compound & space group & functional & lattice constant a [Å] & lattice constant c [Å] & density [g/cm³] & mean distance to the nearest neighbour [Å] & shortest distance from As to its first shell of neighbours [Å] & longest distance from As to its first shell of neighbours [Å] \\
\hline
trigonal Al2InGa3As6 & No. 157 & PBEsol & 6.998 & 6.661 & 4.864 & 2.463 & 2.433 & 2.626 \\